Au adatom, S side, on free-standing monolayer Janus 2H-MoSSe / HSE06 (remark: such sites, shapes and spins missed their lab check) / height of the Au atom above the sheet's outer atomic plane (charge 0): 2.36 Å / Bader charge of the Au atom (charge 0): -0.04 e / net spin moment (charge -1): 0.0 μB / distance from the Au atom to its nearest neighbour, S (charge -1): 2.79 Å / height of the Au atom above the sheet's outer atomic plane (charge -1): 2.13 Å / Bader charge of the Au atom (charge -1): -0.22 e
single-atom Au adsorbate on free-standing puckered SnSe monolayer / HSE06 (remark: such sites, shapes and spins missed their lab check) / height of the Au atom above the sheet's outer atomic plane (charge 0): 1.31 Å / Bader charge of the Au atom (charge 0): -0.35 e / net spin moment (charge -1): 0.0 μB / distance from the Au atom to its nearest neighbour, Sn (charge -1): 2.81 Å / height of the Au atom above the sheet's outer atomic plane (charge -1): 2.24 Å / Bader charge of the Au atom (charge -1): -0.58 e